We ran r2SCAN+SOC on a tin-on-zirconium substitution (Sn_Zr) (17-fold site) in Zr5Ga3O (space group #193) (1 out of 20) (remark: doubtful: it includes the strain energy of another functional's geometry) and found that its substitution energy is 1.9 eV.
When an oxygen-on-nitrogen substitution (O_N) (site 2 of 3) in Sc4In3N7 (space group #146) (1 out of 14) is calculated with TPSS (remark: doubtful: it includes the strain energy of another functional's geometry), the substitution energy is -2.1 eV.
We ran GGA-PBEsol on a Rb-on-K substitution in KHgC2N2I (space group Cmcm) (substitution level 1/6) and found that its substitution energy is -0.1 eV.
We ran HSE06 hybrid DFT on As substituting for Se (site 1 of 3) in Rb2Sb2SSe3 (space group P1) (1 in 12) and found that its substitution energy is 1.9 eV.
When a barium-on-potassium substitution (Ba_K) in KLa2TaO6 (space group #146) (1 out of 4) is calculated with r2SCAN+D3(BJ), the substitution energy is -0.6 eV.
When a tin-on-gallium substitution (Sn_Ga) in AgCd2GaTe4 (space group #121) (1 out of 4) is calculated with GGA-PBEsol, the substitution energy is 0.9 eV.
When an antimony-on-tin substitution (Sb_Sn) (next to 3 Ni and 3 Pd) in PdAuNiSn2 (space group #156) (1 out of 12) is calculated with PET-MAD-S 1.6 (machine-learned potential), the substitution energy is 0.3 eV.
When a phosphorus-on-selenium substitution (P_Se) (5-fold site) in BaSe3 (barium triselenide) (space group #63) (1 out of 24) is calculated with HSE06 hybrid DFT (remark: doubtful: it includes the strain energy of another functional's geometry), the substitution energy is 1.7 eV.
When Ni substituting for Cu in ScTiCu4GaAl (space group P4/mmm) (1 in 16) is calculated with GGA-PBEsol, the substitution energy is -0.6 eV.
When a sulfur-on-oxygen substitution (S_O) (site 4 of 4) in LaBiO4 (space group #14) (1 out of 16) is calculated with PBEsol+D3(BJ) (remark: doubtful: it includes the strain energy of another functional's geometry), the substitution energy is 2.2 eV.
We ran r2SCAN meta-GGA on an aluminum-on-gallium substitution (Al_Ga) (site 1 of 2) in ScInGaN3 (space group #12) (1 out of 4) and found that its substitution energy is -2.1 eV.
We ran SevenNet-0 (machine-learned potential) on a magnesium-on-silver substitution (Mg_Ag) in Y2Pd5Ag (space group #139) (1 out of 4) and found that its substitution energy is -0.2 eV.
When an antimony-on-tantalum substitution (Sb_Ta) (site 2 of 2) in Ta2NbWS8 (space group #156) (1 out of 6) is calculated with r2SCAN+rVV10 (remark: doubtful: it includes the strain energy of another functional's geometry), the substitution energy is 5.0 eV.
We ran r2SCAN+SOC on a zinc-on-aluminum substitution (Zn_Al) in YPt2Al3 (space group #164) (1 out of 27) and found that its substitution energy is 0.5 eV.
When As substituting for Si in MnCo2Si (space group P4/mmm) (1 in 8) is calculated with GGA-PBEsol, the substitution energy is 1.3 eV.
We ran MACE-MPA-0 (machine-learned potential) on an iridium-on-copper substitution (Ir_Cu) in L12 PdCu3 (space group #221) (1 out of 24) and found that its substitution energy is 0.9 eV.